Simulation summary

| Compound | System | Method | Remark | Result |
|---|---|---|---|---|
| amorphous Ga-Zn-O with Ga:Zn = 1:2 | O atom (bonded to 1 Ga and 3 Zn; to 1 Ga and 2 Zn without the defect; 3.78 Å from the defect) at an O vacancy (charge 0; the missing O was bonded to 4 Zn; nearest metals Zn at 1.7 Å, Zn at 1.8 Å, Zn at 2.0 Å, Zn at 3.1 Å and Zn at 3.3 Å) | HSE06 on r2SCAN geometries | such values missed their lab check; a learned potential made the glass | quadrupole coupling C_Q of ¹⁷O 3.52 MHz |
| amorphous Ga-Zn oxide (Ga:Zn = 5:1) | O atom (bonded to 3 Ga; 3.36 Å from the defect) at interstitial H (charge -1; as a hydroxyl; nearest metals Ga at 2.4 Å, Ga at 2.6 Å, Zn at 2.7 Å, Ga at 3.0 Å and Ga at 3.2 Å) | DFT (r2SCAN) | such values missed their lab check; a learned potential made the glass; metals trap two of the electrons; includes a lasting rearrangement of the glass | quadrupole coupling C_Q of ¹⁷O 5.07 MHz; field-gradient asymmetry η 0.56 |
| amorphous oxide with a metal composition of In:Ga:Zn = 2:1:2 | O atom (bonded to 2 In, 1 Ga and 1 Zn; 3.79 Å from the defect) at an O vacancy (charge 0; the missing O was bonded to 1 In, 1 Ga and 1 Zn; nearest metals Ga at 1.7 Å, Zn at 1.8 Å, Zn at 2.6 Å, In at 2.9 Å and Ga at 3.7 Å) | HSE06 on r2SCAN geometries | such values missed their lab check; a learned potential made the glass | quadrupole coupling C_Q of ¹⁷O -3.00 MHz |
| amorphous Ga-Zn oxide (Ga:Zn = 2:1) | O atom (bonded to 3 Ga; 3.65 Å from the defect) at interstitial H (charge -1; as a hydroxyl; nearest metals Ga at 2.4 Å, Zn at 2.6 Å, Zn at 2.7 Å, Zn at 3.1 Å and Ga at 3.2 Å) | DFT (r2SCAN) | such values missed their lab check; a learned potential made the glass; metals trap two of the electrons | quadrupole coupling C_Q of ¹⁷O 4.88 MHz; field-gradient asymmetry η 0.46 |
| amorphous In-Zn-O with In:Zn = 2:1 | O atom (bonded to 3 In and 1 Zn; 3.17 Å from the defect) at interstitial H (charge -1; as H on metal; nearest metals In at 1.9 Å, In at 1.9 Å, In at 2.5 Å, In at 3.1 Å and In at 3.4 Å) | LAK on r2SCAN geometries | such values missed their lab check; a learned potential made the glass; the structure isn't a minimum in HSE06; usually not the lowest form at this charge; includes a lasting rearrangement of the glass; the sign means little, as η is near 1 | quadrupole coupling C_Q of ¹⁷O 2.96 MHz |
| amorphous oxide with a metal composition of In:Ga:Zn = 2:1:3 | O atom (bonded to 3 Zn; 3.60 Å from the defect) at an O vacancy (charge +2; the missing O was bonded to 2 In and 1 Zn; nearest metals Zn at 2.3 Å, In at 2.3 Å, In at 2.8 Å, In at 3.1 Å and In at 3.2 Å) | HSE06 on r2SCAN geometries | such values missed their lab check; a learned potential made the glass | quadrupole coupling C_Q of ¹⁷O 4.95 MHz |
| amorphous oxide with a metal composition of In:Ga:Zn = 5:1:6 | O atom (neighbours Zn at 2.01 Å (which has 4 O), In at 2.09 Å (4 O), In at 2.24 Å (5 O), In at 2.30 Å (6 O); 2.6 Å from the defect) at an O vacancy holding one H (charge +1; as H on metal; the missing O was bonded to 3 In and 1 Zn; nearest metals Zn at 2.0 Å, In at 2.3 Å, In at 2.4 Å, In at 2.8 Å and In at 2.8 Å) | DFT (r2SCAN) | such values missed their lab check; a learned potential made the glass | quadrupole coupling C_Q of ¹⁷O 3.26 MHz; field-gradient asymmetry η 0.76 |
| amorphous In-Zn oxide (In:Zn = 1:3) | O atom (bonded to 3 Zn; 3.95 Å from the defect) at interstitial H (charge +1; as a hydroxyl; nearest metals Zn at 2.2 Å, Zn at 2.3 Å, Zn at 2.5 Å, Zn at 2.7 Å and Zn at 2.7 Å) | HSE06 on r2SCAN geometries | such values missed their lab check; a learned potential made the glass | quadrupole coupling C_Q of ¹⁷O 3.66 MHz |
| amorphous In-Zn oxide (In:Zn = 1:5) | O atom (bonded to 4 Zn; 3.45 Å from the defect) at an O vacancy (charge +2; the missing O was bonded to 1 In and 3 Zn; nearest metals Zn at 2.0 Å, Zn at 2.2 Å, Zn at 2.5 Å, In at 2.6 Å and In at 3.3 Å) | LAK on r2SCAN geometries | such values missed their lab check; a learned potential made the glass | quadrupole coupling C_Q of ¹⁷O -1.26 MHz |
| amorphous In-Zn-O with In:Zn = 1:2 | O atom (bonded to 2 In and 2 Zn; 2.53 Å from the defect) at an O vacancy with one H 2.4 Å away (charge -1; as H on metal; the missing O was bonded to 2 In and 2 Zn; the metals nearest to the vacant site are In at 1.8 Å, Zn at 2.2 Å, In at 2.4 Å, Zn at 2.4 Å and Zn at 3.5 Å) | LAK on r2SCAN geometries | such values missed their lab check; a learned potential made the glass; it may ionize in a larger cell; metals trap two of the electrons, and in HSE06 such forms are almost never as stable as charge +1 | quadrupole coupling C_Q of ¹⁷O 2.63 MHz |
| amorphous oxide with a metal composition of In:Ga:Zn = 10:1:1 | O atom (bonded to 3 In and 1 Ga at 1.85 to 2.31 Å), defect-free, quenched sample 5 | r2SCAN with semicore states | such values missed their lab check; a learned potential made the glass | quadrupole coupling C_Q of ¹⁷O -2.84 MHz |
| amorphous In-Ga-Zn oxide (In:Ga:Zn = 3:1:2) | O atom (bonded to 3 In and 1 Zn; 3.89 Å from the defect) at interstitial H (charge -1; as H on metal; nearest metals Zn at 1.7 Å, In at 1.8 Å, In at 2.8 Å, In at 2.8 Å and Ga at 3.4 Å) | HSE06 on r2SCAN geometries | such values missed their lab check; a learned potential made the glass; usually not the lowest form at this charge | quadrupole coupling C_Q of ¹⁷O -2.21 MHz |